DFT results

DFT (LDA) run on Pb2TiHfO6 (Pmm2, No. 25), (001) plane strained biaxially by -2% (remark: doubtful) finished: electron effective mass m* = 0.97 m0
vdW-DF-cx run on GeSi2N4 (Pm, No. 6), (001) plane strained biaxially by +1% finished: electron effective mass m* = 0.44 m0
DFT (PBE) run on GeSi5 (P3m1, No. 156), +2% axial strain along [0001] at fixed cross-section finished: electron effective mass m* = 0.28 m0
DFT (LDA) run on BN (boron nitride) (P-6m2, No. 187), (0001) plane strained biaxially by -3% finished: electron effective mass m* = 0.77 m0
DFT (PBEsol) run on BaSrHf2O6 (P4/mmm) finished: electron effective mass m* = 0.46 m0
PW91 run on LiAgP2S6 (C2), -0.5% biaxial strain in the (010) plane finished: electron effective mass m* = 1.70 m0
DFT (LDA) run on Cd5S3Se2 (R3m, No. 160), (0001) plane strained biaxially by +2% finished: electron effective mass m* = 0.06 m0
r2SCAN+D3(BJ) run on SrCaO2 (P-6m2) finished: electron effective mass m* = 0.78 m0
PBE+D3(BJ) run on Sn4S5Se3 (P3m1, No. 156), (0001) plane strained biaxially by +2.4% finished: electron effective mass m* = 0.34 m0
DFT (LDA) run on InGa2AlO6 (R3, No. 146), (0001) plane strained biaxially by -4.5% finished: electron effective mass m* = 0.27 m0
PBEsol+D3(BJ) run on Na4Cl3Br (I4/mmm, No. 139) finished: electron effective mass m* = 0.38 m0
DFT (r2SCAN) run on GeC3O8 (C2, No. 5), (001) plane strained biaxially by +4.5% finished: electron effective mass m* = 0.86 m0